α-cristobalite SiO₂(101) with a single-silanol density of 4.9 × 10^14 cm⁻², etch step (*O)2(*S)SiF + HCl(g) → (*O)(*S)SiClF + *OH (HCl breaking the Si-O back bond; S in place of one of the site's O neighbours), surface unit cell of 1.63 nm² by RPBE//r2SCAN+rVV10 (remark: not checked against measurements) → adsorption energy E_ads prior to reaction, with negative values for exothermic adsorption -0.04 eV, reaction energy from the separated reactants to the product 1.16 eV, reaction energy relative to the separated reactants, at the most favorable site found 0.57 eV